Computed values

LAK on r2SCAN geometries run on amorphous oxide with a metal composition of In:Ga:Zn = 4:1:1, O atom (bonded to 4 In; 3.10 Å from the defect) at an O vacancy holding one H (charge -1; as H on metal; the missing O was bonded to 3 In; nearest metals In at 2.0 Å, In at 2.1 Å, In at 2.3 Å, In at 3.1 Å and In at 3.3 Å) (remark: such values missed their lab check; a learned potential made the glass; metals trap two of the electrons, and in HSE06 such forms are almost never as stable as charge +1; includes a lasting rearrangement of the glass) finished: ¹⁷O QCC (C_Q) = 1.35 MHz
r²SCAN run on non-crystalline In-Zn oxide of metal composition In:Zn = 1:5, O atom (bonded to 4 Zn; 3.70 Å from the defect) at interstitial H (charge +1; as a hydroxyl; nearest metals Zn at 2.4 Å, Zn at 2.4 Å, Zn at 2.5 Å, In at 2.7 Å and Zn at 2.7 Å) (remark: such values missed their lab check; a learned potential made the glass) finished: ¹⁷O QCC (C_Q) = 1.12 MHz, EFG asymmetry parameter η = 0.57